At the DFT (r2SCAN) level, orthorhombic Al3VO6 in Pna2_1 (remark: the magnetic order is undecided) shows a maximum local moment m_max of 1.49 μ_B, a spontaneous magnetization of 0.25 T and an energy advantage of parallel spin alignment over the best alternative arrangement of 0.0 meV per magnetic atom.

At the r2SCAN+rVV10 level, 2H-VS2 in P63/mmc shows a maximum local moment m_max of 0.92 μ_B, a spontaneous magnetization of 0.00 T and an energy advantage of parallel spin alignment over the best alternative arrangement of -1 meV per magnetic atom.

At the r2SCAN+rVV10 level, tetragonal Ba2CeN2 in P4/nmm shows a maximum local moment m_max of 0.11 μ_B, a spontaneous magnetization of 0.00 T and an energy advantage of parallel spin alignment over the best alternative arrangement of -105 meV per magnetic atom.

At the r2SCAN+rVV10 level, Na4W11Si18 in P4/nmm (remark: the magnetic order is undecided) shows a maximum local moment m_max of 0.29 μ_B, a spontaneous magnetization of 0.03 T, an absolute DOS spin polarization at EF of 7 % and an energy advantage of parallel spin alignment over the best alternative arrangement of 0.0 meV per magnetic atom.